Computed values

* Mg2SeS (space group R-3m), neutral Mg vacancy, Mg-rich: r²SCAN defect formation enthalpy ΔH_f 4.86 eV
* ThNI (space group P4/nmm), Nb on Th's site, in the growth that favours it most: r2SCAN+rVV10 with HSE06 band edges formation energy ΔE_f with the Fermi level at the center of the bandgap 1.77 eV